At the HISS level, trigonal TiSn₃C₄ [#156] shows a theoretical Eg (direct) of 3.031 eV. At the GGA-PBEsol level, orthorhombic ZrNbWPd [#71] (-2% [010] uniaxial strain) shows a near-Fermi-level density of states (DOS, window half-width ≈ 0.2 eV) of 0.726 states/eV per atom, a strain-induced change in total energy of 3.541 meV/atom and a σ_uniaxial (tensile > 0) of -3.569 GPa. Experiment gives CdAs2 (I4122) a band gap of 1.0 eV (298 K). According to HSE, CdAs2 [P-3m1] has a theoretical bandgap energy of 0.00 eV. At the GGA-PBEsol level, rhombohedral MgTaN₂ [#166] shows a near-Fermi-level density of states (DOS, window half-width ≈ 0.2 eV) of 0.258 states/eV per atom, an avg. Fermi velocity vF of 6.780 10⁵ m/s, an arithmetic mean of the Voigt and Reuss shear moduli of 161.2 GPa, a Hill-averaged Young's modulus of 392.4 GPa, a stiffness matrix element C11 of 496.3 GPa and a stiffness matrix element C12 of 122.4 GPa. According to LDA, rhombohedral Ga₃Al₂N₄P [#160] (remark: doubtful: it includes the strain energy of another functional's geometry) has an enthalpy of formation of -0.89 eV per atom. At the HSE level, monoclinic NbW₂ [#12] shows a volume of 16.3 Å³ per atom. According to GGA-PBEsol, GdNiAs [P63/mmc] (on the lattice of LaNiAs) has a near-Fermi-level density of states (DOS, window half-width ≈ 0.2 eV) of 0.470 states/eV per atom, a spin polarisation near the Fermi level of 21.61 % and a largest on-site spin moment of 6.988 μB. According to GGA-PBEsol, tetragonal HfAu₄Al₃ [#123] has a volumetric mass density of 13.02 g/cm^3, a mean nearest-neighbor separation of 2.766 Å, a unit-cell edge length a of 4.385 Å, a unit cell dimension c of 6.944 Å and an average Au-site bond length (13 nearest neighbors) of 2.927 Å. According to r2SCAN+rVV10, trigonal RhAuSn₂ [#164] has an enthalpy of formation of -0.35 eV per atom. At the r²SCAN level, Mg4TeSe3 [Pm-3m] (remark: without LO-TO splitting) shows a top zone-centre optical mode of 272 cm⁻¹. According to r²SCAN, Ba2ZrPdO6 [Fm-3m] has a theoretical bandgap energy of 1.46 eV. According to rVV10, trigonal PtSnO [#156] has a softest optical mode frequency at q = 0 (negative if unstable) of 104.3 cm⁻¹. According to HSE, cubic TiCu₂Ir [#225] has a near-Fermi-level density of states (DOS, window half-width ≈ 0.2 eV) of 1.118 states/eV per atom and an avg. Fermi velocity vF of 3.156 10⁵ m/s. At the r2SCAN+D3(BJ)-ATM level, tetragonal ordered Hg₀.₅Zn₀.₅SnSb₂ [#82] shows a volume of 32.8 Å³ per atom. According to rMS-RPBEl, monoclinic Cu₂ZnSiSTe₃ [#8] has an electron band mass of 0.23 m_e. At the HSE level, cubic TiPdZnIn [#216] (remark: without LO-TO splitting) shows a top zone-centre optical mode of 202 cm⁻¹.